Simulation summary

Formula, Case, Theory, Remark, Energy difference ΔE (two hydroxyls minus intact molecule) [eV]
"single absorbed water molecule (intact H₂O or 2 OH) in bulk amorphous In-Ga oxide, In:Ga = 3:1", "at a site beside a void where it rests at charge 0 as two hydroxyls, with O bonded to Ga at 2.17 Å, In at 2.21 Å, In at 2.29 Å, and O bonded to In at 2.16 Å, In at 2.19 Å, In at 2.35 Å", DFT-HSE06, "a learned potential made the glass; not checked against measurements, and a related check on crystals missed; one site in one model", -1.21